formula	symmetry	system	theory	remark	result
rhombohedral Al5Ga3P4As4	R3m	neutral As vacancy (next to 1 Al and 3 Ga), 48-site supercell	r2SCAN+D3(BJ)-ATM	doubtful	total spin magnetic moment of the cell 1 Bohr magnetons; largest local spin magnetic moment μ_spin 0.121 Bohr magnetons
Sc2In3GaN6	P3m1	-	HSE12	-	calculated largest Eg near the Fermi energy 2.820 eV; calculated HOMO-LUMO gap 2.820 eV
(0001)-oriented trigonal In2Hf6N surface	P-3m1	thickness t = 20.4 Å	r²SCAN	-	mean nearest-neighbour distance 2.428 angstrom; separation of the film's two opposite outermost atomic planes 18.21 angstrom; separation of the closest pair of atoms 2.203 angstrom
(10-11)-oriented rhombohedral In2NbTa2Se6 surface	R32	thickness t = 10.1 Å	HSE06	-	vacuum work function 4.2 eV